DFT results

At the r2SCAN level, FeYSi2 in Cmcm, #63 shows a net spin moment of 0.00 μB per atom.

According to r2SCAN, Sc2Cd2Ba3P2O5 in I4/mmm, #139 has a volume of 18.3 Å³/atom.

At the r2SCAN level, TaAcO4 in C2/c, #15 shows an E_form of -3.51 eV/atom.

According to r²SCAN+U, IrNiSr2O6 in C2/m, #12 has a calculated E_gap of 0.83 eV.

At the r²SCAN+DMFT at 600 K with a fixed double counting level, Be3CuNiCo2 in I4mm, #107 (double counting: fixed, bands: r2scan, kelvin: 600) shows a percentage of magnetic-ion-derived states at the poorer edge of the DMFT gap Eg, reported as 0 if Eg is zero or set by a wide band of 0.00 %.

According to r²SCAN+DMFT at 600 K with a fixed double counting, Fe4Ge3Si in R3 (double counting: fixed, bands: r2scan, kelvin: 600) has a percentage of magnetic-ion-derived states at the poorer edge of the DMFT gap Eg, reported as 0 if Eg is zero or set by a wide band of 0.00 %.

At the r2SCAN level, Pt7Pd in Fm-3m, #225 (spin-paired calculation) shows an E_form of -0.01 eV/atom.

According to r2SCAN, ZrGeO in Cmcm, #63 has a density of 6.62 g/cm^3, a cohesive energy Ec of 6.02 eV/atom and a total density of states (TDOS) at EF of 0.241 per eV per atom.